{"formula": "CrMnRh6", "sg": "P4/mmm, tetragonal", "case": "W-for-Cr substitution (WCr), 1 out of 4", "xc": "GGA-PBEsol", "cell parameter a [Å]": 5.308, "lattice constant c [Å]": 3.753, "⟨d⟩ from the doped site to its 12 NNs [Å]": 2.665, "lattice volume change on a per-atom basis [%]": 1.035}
{"formula": "Ag2CuVTe4", "sg": "P-42m, tetragonal", "case": "neutral vacant Cu site (Va(Cu)), 32-atom supercell, referenced to the pure elements", "xc": "HSE", "remark": "doubtful: it includes the strain energy of another functional's geometry", "energy of formation [eV]": 1.18}